Simulation summary

compound  symmetry  functional  E_form [eV per atom]
Hf₃Rh₅  Pbam  r²SCAN  -0.9
Na₃Cu₃P₂  R3̄m  PBEsol  -0.3
TiOF  P4/mmm  r²SCAN  -3.4
CsAgTiSe3  Cmcm  r2SCAN+rVV10  -1.0
Nb₃GaB₄  P6̄m2  r²SCAN  -0.7
YbCoGa₅  P4/mmm  r²SCAN  -0.4
ZnSc2Te5  P3m1  PBEsol  -0.7
Ir₃Be₅Si  I4mm  r²SCAN  -0.5
K₂BeZnP₂  Pmmn  HSE06  -0.5
LiZn₂Al  Fm3̄m  PBE  -0.1
La₂Te₂S  Cmc2₁  r2SCAN+rVV10  -2.1
LiNbF₆  R3̄  r2SCAN+D4  -3.4
Sr₂HgS₃  C2/m  HSE06  -1.6
Y₂TiSiO₇  Cm  r²SCAN  -3.5
full-Heusler YPd₂Bi  -  r²SCAN  -0.8
Nb₆SnBi  Pm3̄  PBEsol  -0.1
NbO₂Br₂  P1̄  r2SCAN+D4  -1.9
Rh5Cd2In37  P422  r²SCAN  -0.1
LaIrSi₃  I4mm  r²SCAN  -0.9
Mo5N6  P63/mcm  r²SCAN  -0.5
LiC₂H  P2₁/m  r2SCAN+rVV10  0.3
LiNbN₂  P6₃/mmc  r²SCAN  -1.1
Pb2PoSe  R-3m  r²SCAN  -0.5
Mg₂NiPtSn₂  P4̄m2  r²SCAN  -0.5
Y₂Ir  Pbcm  r²SCAN  -0.7
Ti₃SnC₂  R3m  r²SCAN  -0.9
CaHgB4O8  P-1  r²SCAN  -2.4
Pt₂Si₃  P6₃/mmc  r²SCAN  -0.5
MgZn₅O₆  P31m  r²SCAN  -1.8
Bi₄Br₃  P3̄1m  r2SCAN+rVV10  -0.4
Y₃Ge₅  Fdd2  r²SCAN  -0.8
CaLu₂C₆  C2/m  r²SCAN  -0.3